First-principles data

Formula & Space group & System & Functional & Remark & Result \\
\hline
monoclinic ZrO2 & P2_1/c & Al–Cl complex (Al(Zr)–Cl(O)), charge +1, spin 1/2, on the O site with 3 Zr at a mean 2.09 Å, about C1 symmetry, nucleus: O with 3 Zr at 2.17 to 2.24 Å, with the most spin & r2SCAN on HSE06 geometries & this charge is never the stable one & ¹⁷O quadrupolar coupling constant CQ -11.1 MHz; Voronoi atomic spin population ρ 0.702 electrons \\
monoclinic HfO2 & - & Sn–W complex (Sn(Hf)–W(Hf)), charge -2, spin 1, about C1 symmetry, nucleus: O with 1 W at 1.99 Å, 1 Hf at 2.04 Å and 1 Sn at 2.28 Å, 1.99 Å from the atom with the most spin & DD-PBE0 on HSE06 geometries & the sign means little, as η is near 1 & ¹⁷O quadrupolar coupling constant CQ -2.36 MHz \\